When zirconium at the silicon position next to zirconium at the silicon position in alpha-quartz silica [No. 154] (charge -1, spin 1/2, about C1 symmetry, nucleus: O with 1 Si at 1.59 Å and 1 Zr at 1.97 Å, 4.64 Å from the atom with the most spin) is calculated with HSE06 hybrid DFT (remark: a lower, rearranged state exists), the p-orbital spin population in the atom's PAW sphere is 0.013 electrons.
We ran HSE06 hybrid DFT on strontium at the hafnium position next to strontium at the hafnium position in polar orthorhombic hafnium oxide [No. 29] (charge 0, spin 1, about C1 symmetry, nucleus: O with 3 Hf at 2.12 to 2.22 Å and 1 O at 2.23 Å, 5.15 Å from the atom with the most spin) (remark: the electron may be partly the host's own) and found that its p-orbital spin population in the atom's PAW sphere is 0.389 electrons.
When nitrogen at the oxygen position next to titanium at the zirconium position in monoclinic zirconia (charge +2, spin 1/2, on the O site with 3 Zr at a mean 2.09 Å, about C1 symmetry, nucleus: N with 1 O at 1.36 Å, 1 Ti at 2.02 Å and 1 Zr at 2.37 Å, part of the defect and with the most spin) is calculated with HSE06 hybrid DFT, the p-orbital spin population in the atom's PAW sphere is 0.535 electrons.
We ran HSE06 hybrid DFT on beryllium on a lattice site next to silicon on a lattice site in C (carbon) [No. 227] (charge -1, spin 1/2, about C3v symmetry, nucleus: Be with 3 C at 1.61 Å and 1 Si at 1.86 Å, part of the defect, 1.86 Å from the atom with the most spin) and found that its p-orbital spin population in the atom's PAW sphere is 0.158 electrons.
We ran HSE06 hybrid DFT on hafnium at the aluminum position next to an oxygen vacancy in alpha-alumina (charge 0, spin 1/2, about C1 symmetry, nucleus: O with 4 Al at 1.86 to 2.02 Å, 3.01 Å from the atom with the most spin) and found that its p-orbital spin population in the atom's PAW sphere is 0.016 electrons.
We ran HSE06 hybrid DFT on lithium at the aluminum position next to hydrogen in an interstitial position in wurtzite aluminum nitride (charge 0, spin 1/2, about Cs symmetry, nucleus: N with 3 Al at 1.89 to 1.93 Å and 1 Li at 2.10 Å, with the most spin) and found that its p-orbital spin population in the atom's PAW sphere is 0.495 electrons.
When S on O's site next to a vacancy of O in wurtzite ZnO [P63mc] (charge +1, spin 1/2, about Cs symmetry, nucleus: O with 4 Zn at 1.94 to 1.99 Å, 4.73 Å from the atom with the most spin, mean of 2 alike) is calculated with HSE06 hybrid DFT (remark: this charge is never the stable one), the p-orbital spin population in the atom's PAW sphere is 0.018 electrons.
When iron at the gallium position next to a nitrogen self-interstitial in wurtzite gallium nitride [No. 186] (charge +2, spin 2, about C1 symmetry, nucleus: N with 1 N at 1.18 Å, 1 Fe at 1.96 Å and 1 Ga at 2.00 Å, part of the defect, 1.96 Å from the atom with the most spin) is calculated with HSE06 hybrid DFT (remark: may be spin-contaminated), the p-orbital spin population in the atom's PAW sphere is -0.123 electrons.
When nitrogen at the oxygen position next to nitrogen at the oxygen position in HfZrO4 (HZO) [No. 7] (polar orthorhombic phase, Hf and Zr in alternate (001) planes, charge -1, spin 1/2, on the O site with 2 Hf and 1 Zr at a mean 2.11 Å and the O site with 2 Hf and 2 Zr at a mean 2.19 Å, about C1 symmetry, nucleus: N with 2 Zr at 2.09 to 2.20 Å and 2 Hf at 2.11 to 2.18 Å, part of the defect, 2.84 Å from the atom with the most spin) is calculated with HSE06 hybrid DFT (remark: this charge is never the stable one), the p-orbital spin population in the atom's PAW sphere is 0.045 electrons.
We ran HSE06 hybrid DFT on cobalt at the titanium position in tetragonal strontium titanate (charge +1, spin 1, about C1 symmetry, nucleus: O with 1 Co at 1.85 Å, 1 Ti at 2.14 Å and 4 Sr at 2.69 to 2.76 Å, 1.85 Å from the atom with the most spin) (remark: a lower, rearranged state exists; some of the distortion may be the host's own) and found that its p-orbital spin population in the atom's PAW sphere is -0.119 electrons.
We ran HSE06 hybrid DFT on C on N's site next to P on Si's site in Si2N2O [Cmc21] (charge -1, spin 1/2, about C1 symmetry, nucleus: O with 1 Si at 1.63 Å and 1 P at 1.74 Å, 1.74 Å from the atom with the most spin) (remark: this charge is never the stable one) and found that its p-orbital spin population in the atom's PAW sphere is 0.115 electrons.
When fluorine at the oxygen position next to silicon at the germanium position in hexagonal germanium dioxide (charge 0, spin 1/2, about C1 symmetry, nucleus: O with 2 Ge at 1.74 to 1.78 Å, 1.78 Å from the atom with the most spin) is calculated with HSE06 hybrid DFT (remark: this charge is never the stable one), the p-orbital spin population in the atom's PAW sphere is 0.102 electrons.
When strontium at the lanthanum position next to an oxygen vacancy in hexagonal lanthanum oxide [No. 164] (charge 0, spin 1/2, on the O site with 6 La at a mean 2.73 Å, about Cs symmetry, nucleus: O with 4 La at 2.30 to 2.45 Å, 2.3 Å from the atom with the most spin) is calculated with HSE06 hybrid DFT, the p-orbital spin population in the atom's PAW sphere is 0.003 electrons.
We ran HSE06 hybrid DFT on Ga on Mg's site next to Ti on Mg's site in MgO [Fm-3m] (charge 0, spin 1/2, about C2v symmetry, nucleus: O with 1 Ga at 2.08 Å and 5 Mg at 2.12 to 2.15 Å, 4.35 Å from the atom with the most spin, mean of 2 alike) (remark: this charge is never the stable one) and found that its p-orbital spin population in the atom's PAW sphere is -0.009 electrons.
We ran HSE06 hybrid DFT on magnesium at the boron position next to magnesium at the boron position in h-boron nitride (at the measured lattice, charge -1, spin 1/2, about C1 symmetry, nucleus: N with 1 B at 1.38 Å and 2 Mg at 1.92 to 2.00 Å, with the most spin) (remark: this charge is never the stable one) and found that its p-orbital spin population in the atom's PAW sphere is 0.541 electrons.
When calcium at the gallium position next to a gallium self-interstitial in beta-gallium oxide [No. 12] (charge +1, spin 1/2, on the Ga site with 6 O at a mean 2.00 Å, about C1 symmetry, nucleus: O with 3 Ga at 1.86 to 1.99 Å, 2.96 Å from the atom with the most spin) is calculated with HSE06 hybrid DFT (remark: this charge is never the stable one), the p-orbital spin population in the atom's PAW sphere is 0.064 electrons.
We ran HSE06 hybrid DFT on zinc at the tin position in rutile tin dioxide (charge 0, spin 1, about C2v symmetry, nucleus: O with 2 Sn at 2.14 to 2.16 Å and 1 Zn at 2.32 Å, with the most spin, mean of 2 alike) (remark: a lower, rearranged state exists) and found that its p-orbital spin population in the atom's PAW sphere is 0.728 electrons.
When aluminum at the indium position next to nitrogen at the oxygen position in c-indium oxide (charge +2, spin 1/2, on the In site with 6 O at a mean 2.19 Å, about C1 symmetry, nucleus: O with 1 Al at 1.96 Å and 3 In at 2.17 to 2.22 Å, 2.82 Å from the atom with the most spin) is calculated with HSE06 hybrid DFT, the p-orbital spin population in the atom's PAW sphere is 0.017 electrons.